Calculated properties

| compound | space group | case | method | surface energy per unit area [J/m2] |
|---|---|---|---|---|
| RbNi2P2 | I4/mmm | (001) surface, no spin | r2SCAN | 0.41 |
| (110) Fe2CoRh surface | Fm-3m, No. 225 | - | r2SCAN | 2.27 |